Computed values

| Formula | Space group | Case | Theory | Remark | ¹¹B isotropic HFCC [MHz] | ¹¹B anisotropic hyperfine constant b (A∥ = a + 2b) [MHz] | Boron-11 quadrupole coupling constant (QCC) [MHz] | Atomic spin population (Voronoi partitioning) [electrons] |
|---|---|---|---|---|---|---|---|---|
| h-BN | P63/mmc | B on N's site, at the measured lattice, charge +1, spin 1/2, about C1 symmetry, nucleus: B with 3 N at 1.44 to 1.46 Å, 3.83 Å from the atom with the most spin | PBEsol on HSE06 geometries | the state is in doubt | 10.4 | 1.94 | 3.38 | 0.015 |